First-principles data

formula	space group	system	functional	remark	result
Zn substituting for Si at the (110) twin boundary in MnP-type NiSi	-	one solute atom per 0.68 nm²	PBEsol	not checked against measurements	impurity segregation energy at the most favourable site with respect to a substitutional lattice site in bulk NiSi (negative = exothermic) -0.34 eV
amorphous In-Ga-Zn oxide (In:Ga:Zn = 5:1:3)	-	In atom (neighbours O at 2.11, 2.16, 2.17, 2.21 and 2.46 Å; nearest metal Zn at 3.02 Å; 2.11 Å from the defect) at an O vacancy (charge +1; the missing O was bonded to 3 In and 1 Zn; nearest metals Zn at 1.9 Å, In at 2.1 Å, In at 2.2 Å, In at 2.8 Å and Zn at 3.0 Å)	LAK on r²SCAN geometries	not checked against measurements; a learned potential made the glass; it may ionize in a larger cell; the isotropic part lacks core polarization; this form is never the stable one in HSE06	isotropic ¹¹⁵In HFCC 1491 MHz; principal hyperfine parameter Aii of ¹¹⁵In (smallest in magnitude) 1447 MHz; middle eigenvalue of the In-115 hyperfine matrix (ordered by magnitude) 1448 MHz; strongest principal hyperfine coupling to the indium-115 nucleus 1577 MHz
amorphous InGaZnO4 (cooled at 3 K/ps)	-	Ga atom (bonded to 4 O; 3.08 Å from the defect) at interstitial H (charge -1; as a hydroxyl; nearest metals Ga at 2.4 Å, In at 2.6 Å, Ga at 2.7 Å, Ga at 2.9 Å and Zn at 3.1 Å)	HSE06 on r²SCAN geometries	such values missed their lab check; a learned potential made the glass; metals trap two of the electrons, and in HSE06 such forms are almost never as stable as charge +1	NQCC C_Q for Ga-71 21.7 MHz
first transition state in the aqueous cleavage of the Ge-Ge bond of GeH(SiH3)2-GeH3 (a cluster model of SiGe) by water	-	3 further explicit waters, in pure water, direct path with no adduct; at this point: Ge-O forms and Ge-Ge breaks	ωB97M-V/SMD//B3LYP-D4	-	bond order (Wiberg) of the Ge–Ge linkage to the departing fragment 0.36; IAO partial charge of the central Ge 0.36 e; IAO atomic charge on the departing Ge atom -0.23 e; WBI of the forming Ge–O bond 0.47
amorphous MgSiO3	-	reaction Si-O + H2O → Si-OH + H-O of one molecule with one Si-O bond, at one 1.62 Å bond picked as typical, with the attacked Si bonded to 4 O, and the leaving O to 2 Si at an angle of 122° to the bond	PBE0-D3(BJ) on r²SCAN+rVV10 geometries	barely checked against measurements; a learned potential made the glass; other bonds change too; probably about 0.2 eV too low, to judge by coupled cluster on molecules; the search is unsure in glasses with a metal; the highest of 2 saddles; includes the molecule's move from another atom, where it may react more easily; the attacked bond doesn't fully break	activation energy relative to the molecule's lowest-energy state next to the bond 1.71 eV
surface reaction MoBr2(ads) + H(ads) → MoBr(ads) + HBr(ads) on Mo(111)	-	-	rev-vdW-DF2	this method missed its lab check; probably too high; no saddle, and the path may rise further; the top lies below the separated reactants or products	activation energy along the proposed path, from separately adsorbed reactants 2.26 eV
Co(acac)2 on Co(0001)	-	acac: acetylacetonate	rev-vdW-DF2	-	ΔZPE of adsorption -0.09 eV; net Bader charge of the adsorbate -1.15 e; adsorption-induced work function shift Δφ for a surface area of 1.33 nm² per adsorbate -1.23 eV; highest harmonic vibrational frequency of the adsorbate 3043 cm⁻¹
gallium(III) antimonide (GaSb)	No. 216	Ge_Ga at the (111) intrinsic stacking fault, net charge +1 e	HSE06 on r²SCAN geometries	not checked against measurements	dopant segregation energy at the site closest to the fault plane, taken from the side of the polar fault with the lower dopant energy, negative values meaning segregation is favored 0.001 eV; dopant segregation energy at the most favorable site near the fault, taken from the side of the polar fault with the lower dopant energy, negative values meaning segregation is favored 0.000 eV
free-standing (011) slab of monoclinic (P21/c) ZrO2 with 8 cation layers	-	surface loading of 3 H2O for every 38 Å² of each face	one-shot HSE06 on r²SCAN+rVV10 orbitals and geometries	not checked against measurements; sensitive to the arrangement of H	ionisation energy change ΔIE from the bare film (bulk band-edge reference, two-face average) -0.31 eV
hafnium dioxide (HfO2)	No. 29	nitrogen atom occupying an oxygen lattice site, charge 0, spin 1/2, on the O site with 3 Hf at a mean 2.10 Å, about C1 symmetry, nucleus: Hf with 6 O at 2.04 to 2.27 Å and 1 N at 2.18 Å, 2.18 Å from the atom with the most spin	HSE06	the electron may be partly the host's own; the isotropic part lacks core polarization	¹⁷⁷Hf A-tensor eigenvalue of smallest magnitude -20.2 MHz; ¹⁷⁷Hf principal hyperfine coupling constant (middle by magnitude) -20.8 MHz; ¹⁷⁷Hf HFC principal value Aii (greatest in magnitude) -21.9 MHz
rutile-type TiO2 with 1 substitutional Dy on the Ti sublattice and 1 interstitial H per 8-formula-unit cell	-	configuration: lowest energy found, geometry: stress-free, space group: P1, axes: ideal rutile with a ≤ b, single domain, 0 K, fixed strain	PBEsol	the same calculation in r2SCAN+rVV10 missed its lab check; the cell is polar, so this may be a frozen ferroelectric's response; undoped rutile TiO2 comes out much too soft	effective dielectric constant along the c axis over a ±1 MV/cm field range 76.2; induced polarization at 1 MV/cm in the stiffer direction along the c axis 6.45 μC cm⁻²; capacitive energy density on charging to 1 MV/cm along +c or −c, whichever is dielectrically stiffer 3.18 J/cm³; field-induced polarisation along c at 1 MV/cm, softer sense 6.86 μC cm⁻²; stored energy density at 1 MV/cm along c (softer field polarity) 3.46 J/cm³
4H-carborundum	-	zinc atom occupying a silicon lattice site, 4H polytype, 1×10²⁰ cm⁻³ neutral defects on hexagonal Si sites, 2 unpaired electrons each, orientational average	r²SCAN + T-matrix and Boltzmann transport	this method missed its lab check; leaves out scattering by the defect's spin or reorientation; rough, as its electronic state depends on the k-points	lattice thermal conductivity reduction at 300 K 60 %; increase in thermal resistivity at 300 K 3.5 m K/kW